Computed values

[r2SCAN meta-GGA] Cl diffusion along the Σ13 symmetric tilt grain boundary of bcc Mo with boundary plane (431) and tilt axis [-111] (remark: this method missed its lab check): energy change on segregation from the lowest-energy site in bulk Mo (negative if energetically favourable) = -1.74 eV